Crystal	Symmetry	Theory	Result
Ba₂PtNiSb₂	P6̄m2	DFT-r2SCAN	v_t (polycrystal) 1.872 km s⁻¹; Debye temperature derived from elastic moduli 202.4 K
WFe₃Ni₄	I4/mmm	EAM (force field)	cell volume per atom 11.6 Å³ per atom
Zr₂Nb₃Te₄	Cm	DFT-r2SCAN	DOS within ~0.2 eV of E_F 0.426 states/eV per atom
Sc₃GaO	C2/c	DFT-r2SCAN	ρ 4.110 g cm⁻³; mean nearest-neighbour distance 2.229 Å; unit cell dimension a 5.883 Å; b-axis lattice constant 10.66 Å; lattice parameter c 5.843 Å; lattice parameter β (conventional cell) 103.3 °